First-principles data

Q: What does r²SCAN+rVV10 give for ScTaC₂ (R-3m)?
A: The K_0 is 248 GPa.

Task: estimate the r²SCAN+rVV10 result for half-Heusler NbCoSb.
Answer: total magnetic moment per atom 0.33 μ_B/atom

Task: estimate the HSE06 result for In₇AlAs₈ (F-43m).
Answer: bandgap calculated with spin–orbit coupling (SOC) 0.50 eV, mass density 5.36 g/cm3 and ΔE vs. competing phases 9 meV per atom

Q: What does r²SCAN+U give for Ca₁₆AlMo₁₅O₄₈ (P-1) (remark: the magnetic order is undecided)?
A: The total magnetic moment per atom is 0.04 μ_B/atom.